Simulation summary

| Formula | Case | Theory | Remark | Core-level Hf 4f7/2 binding-energy shift (relative to the substrate's own line) [eV] |
|---|---|---|---|---|
| monoclinic HfO2 (-111) surface after fluorination (18.3 × 10¹⁴ F atoms/cm²) | surface Hf atom (bonded to 3 O and 4 F, and to P of the adsorbate; 2.1 Å below the adsorbate-free surface's top heavy atom) beside intact adsorbed PH3, coverage 0.76 per nm² | HSE06 ΔSCF on r²SCAN+rVV10 geometries | its lab check passed, but had no case like this; the surface is metastable, as it has a lower form; a bond of the surface opens; less sure for a transition metal in a compound | 0.91 |